Computed values

| crystal | case | theory | remark | distance from the Re atom to its nearest neighbour, F (charge +4) [Å] | displacement of the Re atom from the lattice site (charge +4) [Å] | distance from the Re atom to its nearest neighbour, F (charge +3) [Å] | displacement of the Re atom from the lattice site (charge +3) [Å] | distance from the Re atom to its nearest neighbour, F (charge +2) [Å] | displacement of the Re atom from the lattice site (charge +2) [Å] |
|---|---|---|---|---|---|---|---|---|---|
| beta-YF3 | Re substituting for Y | DD-RSH-CAM | this charge state isn't settled | 1.85 | 0.16 | 1.86 | 0.37 | 1.94 | 0.17 |